First-principles data

| formula | symmetry | theory | electron effective mass m* [m0] |
|---|---|---|---|
| Ra2Cd(PO4)(P2O7) | No. 44 | DFT-r2SCAN | 50.00 |
| K3BiCd2O6 | C2/m | DFT-r2SCAN | 0.42 |
| LuCr4Am3O12 | Pm | r²SCAN+U | 10.00 |
| TiV(PO4)3 | R3c | DFT-r2SCAN | 5.10 |
| GaCrIrO6 | No. 102 | r²SCAN+U | 4.50 |
| C19H13BrOS | No. 2 | r²SCAN+rVV10 | 4.90 |
| CsRbPbS2 | No. 12 | r²SCAN+rVV10 | 0.60 |
| Ag(AsF6)F | Pnma | DFT-r2SCAN | 1.90 |
| C10H10FN2O2V | No. 15 | r²SCAN+rVV10 | 33.00 |
| Ba2Ag2ThSe5 | No. 12 | r²SCAN+rVV10 | 0.56 |
| SrSnSe2 | R-3m | r²SCAN+rVV10 | 0.27 |
| Ca2SeAt2 | No. 166 | r²SCAN+rVV10 | 0.76 |
| LaAuTe2 | No. 6 | r²SCAN+rVV10 | 0.48 |
| Tm(OH)2Cl | No. 62 | r²SCAN+rVV10 | 1.00 |
| K2CoS2 | No. 72 | r²SCAN+rVV10 | 17.00 |
| C2H7N7 | Pnma | r²SCAN+rVV10 | 3.60 |
| BaLaAgTeS2 | No. 63 | r²SCAN+rVV10 | 0.89 |
| WNBr3 | P-1 | r²SCAN+rVV10 | 3.70 |
| Sr2SiO3Cl2 | No. 87 | DFT-r2SCAN | 0.48 |
| FeCrO2Br2 | Pmm2 | r²SCAN+U+rVV10 | 2.30 |
| C14H11O4Rb | C2/c | r²SCAN+rVV10 | 4.00 |
| bismuth scandium oxide (BiScO3) | No. 62 | DFT-r2SCAN | 0.66 |
| BaMnS3 | C2/c | DFT-r2SCAN | 1.10 |
| Ba2BeZrS5 | No. 36 | r²SCAN+rVV10 | 0.59 |